Computed values

crystal, space group, experiment, functional, result
Cu2Ru2O5, #4, -, r²SCAN, ρ 6.96 g/cm^3; energy relative to the most stable decomposition products 57 meV per atom; cohesive energy (E_coh) 4.75 eV per atom; total DOS at the Fermi energy 0.34 per eV per atom
NaHg2O2, P-1, -, r²SCAN, ρ 8.22 g/cm^3; energy relative to the most stable decomposition products 73 meV per atom; cohesive energy (E_coh) 2.23 eV per atom
RaTe3, P42/ncm, -, r²SCAN+rVV10, ρ 6.68 g/cm^3; energy relative to the most stable decomposition products 53 meV per atom; cohesive energy (E_coh) 3.29 eV per atom
SrMn2ScAsO3, #107, -, r²SCAN, ρ 5.02 g/cm^3; energy relative to the most stable decomposition products 81 meV per atom; cohesive energy (E_coh) 5.26 eV per atom
Na2Sn2Se3, #15, -, rev-vdW-DF2, ρ 4.41 g/cm^3; energy relative to the most stable decomposition products 35 meV per atom
MnGaO2(BO3), #14, -, r²SCAN+U, ρ 5.05 g/cm^3
MoMn4C2, #4, -, r²SCAN, ρ 6.90 g/cm^3; energy relative to the most stable decomposition products 65 meV per atom; cohesive energy (E_coh) 4.86 eV per atom; total DOS at the Fermi energy 0.51 per eV per atom
RbAgMoS4, #82, -, r²SCAN+rVV10, ρ 3.80 g/cm^3; cohesive energy (E_coh) 3.94 eV per atom
Sc2Se3, #71, "Sc2Se3 (Fddd): cohesive energy = 4.91 eV per atom (heats of formation); Sc2Se3 (Sc2S3 type, orthorhombic, Fddd): density = 4.55 g/cm³ (298 K)", r²SCAN+rVV10, ρ 4.51 g/cm^3; cohesive energy (E_coh) 5.25 eV per atom
Bi6Po2Te4Se3, #12, -, r²SCAN+D4, ρ 7.96 g/cm^3
MnFeSi, #62, -, r²SCAN, ρ 6.28 g/cm^3; energy relative to the most stable decomposition products -24 meV per atom; cohesive energy (E_coh) 4.54 eV per atom; total DOS at the Fermi energy 0.29 per eV per atom
PdVSe4, #194, -, r²SCAN, ρ 6.13 g/cm^3; energy relative to the most stable decomposition products 66 meV per atom; cohesive energy (E_coh) 3.67 eV per atom; total DOS at the Fermi energy 0.28 per eV per atom
FeTiB2O6, C2/c, -, r²SCAN+U, ρ 4.33 g/cm^3; energy relative to the most stable decomposition products 114 meV per atom
FeAlSi, #64, -, r²SCAN, ρ 4.51 g/cm^3; energy relative to the most stable decomposition products 163 meV per atom; cohesive energy (E_coh) 4.42 eV per atom; total DOS at the Fermi energy 0.34 per eV per atom
TiSbTe4, #143, -, r²SCAN+rVV10, ρ 6.12 g/cm^3; energy relative to the most stable decomposition products 34 meV per atom; cohesive energy (E_coh) 3.39 eV per atom; total DOS at the Fermi energy 0.26 per eV per atom
BaMgVF6, #60, -, r²SCAN+U, ρ 4.45 g/cm^3; energy relative to the most stable decomposition products 15 meV per atom
Mn2Si3O8, P-1, -, r²SCAN, ρ 3.18 g/cm^3; energy relative to the most stable decomposition products 22 meV per atom; cohesive energy (E_coh) 6.00 eV per atom
CoZn2Si, #4, -, r²SCAN, ρ 7.12 g/cm^3; cohesive energy (E_coh) 3.19 eV per atom; total DOS at the Fermi energy 0.256 per eV per atom
CuV8O20, Amm2, -, r²SCAN, ρ 3.49 g/cm^3; energy relative to the most stable decomposition products 21 meV per atom; cohesive energy (E_coh) 5.77 eV per atom
ZrAu2Al2, #216, -, r²SCAN, ρ 10.29 g/cm^3; energy relative to the most stable decomposition products 52 meV per atom; cohesive energy (E_coh) 4.49 eV per atom; total DOS at the Fermi energy 0.38 per eV per atom
V4Fe3Si, #42, -, r²SCAN, ρ 6.68 g/cm^3; energy relative to the most stable decomposition products 406 meV per atom; cohesive energy (E_coh) 4.57 eV per atom; total DOS at the Fermi energy 0.81 per eV per atom
MgSn2VO6, #146, -, r²SCAN+U, ρ 5.88 g/cm^3; energy relative to the most stable decomposition products 89 meV per atom
Al4Si3, #51, -, r²SCAN, ρ 2.55 g/cm^3; energy relative to the most stable decomposition products 67 meV per atom; cohesive energy (E_coh) 3.99 eV per atom; total DOS at the Fermi energy 0.25 per eV per atom
BiFe2SbO6, #36, -, r²SCAN+U, ρ 6.57 g/cm^3; energy relative to the most stable decomposition products 53 meV per atom